Computed values

When ZrBi (#63) is calculated with r²SCAN, the density is 9.82 g/cm³, the energy above competing phases is -50 meV/atom, the cohesive energy is 4.46 eV/atom and the states at Fermi level is 0.62 per eV per atom.
When Rb₃NbTe₂Se₂ (#42) is calculated with r2SCAN+rVV10, the density is 4.07 g/cm³, the energy above competing phases is 30 meV/atom and the cohesive energy is 3.60 eV/atom.
When TmRu₂Si₂ (#139) is calculated with r²SCAN, the density is 8.75 g/cm³, the energy above competing phases is -146 meV/atom and the states at Fermi level is 0.43 per eV per atom.
We ran r2SCAN+U on Cu2NiSiO5 (C2/m) and found that its density is 4.81 g/cm³ and its energy above competing phases is 25 meV/atom.